First-principles data

Task: estimate the MS-B86bl result for RuAsO4 (space group I41md).
Answer: density of states within about 0.4 eV of the Fermi level 0.376 states/eV per atom

Task: estimate the DFT-r2SCAN result for Lu3HfPd4 (space group Cm).
Answer: volume 20.1 Å³/atom

Task: estimate the DFT-PBEsol result for KLi2S4Sb (space group I-42m, #121) ([110], [001] shear strain component = +1.5%).
Answer: static dielectric constant 8.0

Task: estimate the PET-OMat-S (machine-learned potential) result for BCo2In2La (space group P4/mmm, #123).
Answer: lowest optical phonon at the zone centre (negative if imaginary) 80.67 cm⁻¹

Q: What does DFT (LDA) give for GeZn2 (space group Fm-3m, #225)?
A: The bulk modulus is 80 GPa.

Q: What does DFT-HSE06 give for AlZr (space group P4/nmm) (on the lattice of MgZr)?
A: The theoretical band gap is 0.00 eV.
In the lab, unstrained AlZr (Cmcm) shows a band gap of 0 eV (metallic, no gap).

Q: What does DFT-r2SCAN give for AlAuSe2 (space group I-42d, #122)?
A: The hole mass (harmonic mean over directions) is 0.271 m_e.

Q: What does DFT-r2SCAN give for HgZnSe2 (space group Cm) (at 4 GPa)?
A: The volume is 24.3 Å³/atom.

Q: What does AM05 give for GeNi5Sn (space group P4/mmm, #123)?
A: The density of states within about 0.2 eV of the Fermi level is 0.503 states/eV per atom.

Task: estimate the SCAN result for NiAs-type BaO (-2.4% axial strain in the [1-100] direction).
Answer: energy relative to the unstrained cell 2.890 meV/atom and uniaxial stress, positive in tension -1.764 GPa

Task: estimate the r2SCAN-L result for CN3VW3 (space group Pmm2, #25).
Answer: density of states within about 0.2 eV of the Fermi level 0.444 states/eV per atom

Q: What does MGGAC give for Br6GeScTl (space group P312, #149) (lattice fixed to that of ScTlGeCl6)?
A: The theoretical smallest direct gap is 2.604 eV.

Q: What does DFT-PBEsol give for Ba3SSe2 (space group Immm, #71)?
A: The density is 4.881 g/cm³, the mean distance to the nearest neighbour is 3.219 Å, the lattice constant a is 4.583 Å, the lattice constant b is 6.493 Å, the lattice constant c is 13.76 Å and the mean distance from the Ba site to its 6 nearest neighbours is 3.244 Å.

Task: estimate the PBEsol+U result for Mg2STe4Zn3 (space group R3m, #160).
Answer: theoretical smallest direct gap 0.824 eV

Task: estimate the WC result for C2In2LaN (space group P-3m1, #164).
Answer: density of states within about 0.2 eV of the Fermi level 0.813 states/eV per atom, shear modulus (Hill average) 46.55 GPa, Young's modulus (Hill average) 124.0 GPa, elastic constant C11 200.8 GPa, elastic constant C12 85.42 GPa and elastic constant C13 88.56 GPa

Task: estimate the DFT-PBEsol result for CdTe5Zn4 (space group I-4m2, #119).
Answer: theoretical smallest direct gap 1.047 eV

Task: estimate the WC result for Si2Sn (space group P3m1, #156) (remark: doubtful: the gap is so narrow that the bands may be crossed or inverted).
Answer: theoretical smallest direct gap 0.085 eV

Task: estimate the PET-OMAD-S (machine-learned potential) result for Be2CdTe4Zn (space group I-4, #82).
Answer: formation energy -0.35 eV/atom

Q: What does DFT-r2SCAN give for AsLaTi (space group P4/nmm, #129)?
A: The density of states within about 0.2 eV of the Fermi level is 0.886 states/eV per atom, the Drude plasma energy (mean over directions) is 2.739 eV, the Drude plasma energy (in the basal plane) is 3.017 eV, the Drude plasma energy (along c) is 2.074 eV, the resistivity times mean free path, ρλ (mean over directions) is 22.23 10⁻¹⁶ Ω m² and the resistivity times mean free path, ρλ (in the basal plane) is 18.59 10⁻¹⁶ Ω m².

Q: What does DFT-PBEsol give for AuBr2Cs3 (space group I4/mmm, #139) (lattice fixed to that of Cs3AuI2)?
A: The lowest optical phonon at the zone centre (negative if imaginary) is 20.36 cm⁻¹, the mean electronic relative permittivity is 2.783, the long-wavelength refractive index (mean over directions) is 1.668 and the birefringence (extraordinary less ordinary index) is -0.016.

Q: What does MACE-MPA-0 (machine-learned potential) give for PbH2CdO2Cl2 (space group P3m1)?
A: The elastic constant C44 is 4.83 GPa, the Poisson's ratio (Hill average) is 0.360, the longitudinal speed of sound in a polycrystal is 2.538 km/s, the transverse speed of sound in a polycrystal is 1.187 km/s and the elastic Debye temperature is 152.3 K.

Q: What does PET-OMat-S (machine-learned potential) give for Pd5Zr (space group Cmmm, #65)?
A: The volume is 16.0 Å³/atom.

Q: What does DFT-r2SCAN give for PtScY (space group P4/nmm, #129)?
A: The resistivity times mean free path, ρλ (along c) is 11.73 10⁻¹⁶ Ω m².

Q: What does GLLB-SC give for rhombohedral S (at p = 2 GPa)?
A: The theoretical smallest direct gap is 3.331 eV.